{"formula": "gallium zinc oxide (amorphous, 1 Ga per 2 Zn)", "case": "O atom (bonded to 1 Ga and 2 Zn; 1.97 Å from the defect) at interstitial H (charge +1; as a hydroxyl; nearest metals Zn at 2.3 Å, Zn at 2.4 Å, Ga at 2.5 Å, Zn at 2.5 Å and Zn at 2.6 Å)", "xc": "r2SCAN", "remark": "such values missed their lab check; a learned potential made the glass", "¹⁷O quadrupole coupling C_Q (eQV_zz/h) [MHz]": 4.82, "quadrupolar asymmetry": 0.85}
{"formula": "amorphous InGaZnO4 with a low mass density of 5.24 g cm⁻³", "case": "O atom (bonded to 1 In, 1 Ga and 1 Zn; 3.28 Å from the defect) at an O vacancy holding one H (charge -1; as H on metal; the missing O was bonded to 1 In and 2 Zn; nearest metals Zn at 1.9 Å, In at 2.4 Å, Zn at 2.8 Å, Ga at 3.2 Å and Ga at 3.4 Å)", "xc": "HSE06 on r²SCAN geometries", "remark": "such values missed their lab check; a learned potential made the glass; metals trap two of the electrons, and in HSE06 such forms are almost never as stable as charge +1", "¹⁷O quadrupole coupling C_Q (eQV_zz/h) [MHz]": 3.81}
{"formula": "amorphous In-Ga-Zn oxide (In:Ga:Zn = 2:1:1)", "case": "O atom (bonded to 2 In and 2 Zn; 3.73 Å from the defect) at an O vacancy (charge 0; the missing O was bonded to 1 In, 1 Ga and 1 Zn; nearest metals Ga at 1.5 Å, In at 1.7 Å, Zn at 2.0 Å, Ga at 3.1 Å and Zn at 3.5 Å)", "xc": "LAK on r²SCAN geometries", "remark": "such values missed their lab check; a learned potential made the glass", "¹⁷O quadrupole coupling C_Q (eQV_zz/h) [MHz]": 2.42}
{"formula": "a-InGaZnO (In:Ga:Zn = 3:1:1)", "case": "O atom (bonded to 4 In; 3.76 Å from the defect) at an O vacancy holding one H (charge -1; as H on metal; the missing O was bonded to 3 In; nearest metals In at 1.8 Å, In at 2.0 Å, In at 2.5 Å, Zn at 2.6 Å and In at 3.6 Å)", "xc": "LAK on r²SCAN geometries", "remark": "such values missed their lab check; a learned potential made the glass; metals trap two of the electrons, and in HSE06 such forms are almost never as stable as charge +1; the sign means little, as η is near 1", "¹⁷O quadrupole coupling C_Q (eQV_zz/h) [MHz]": -2.81}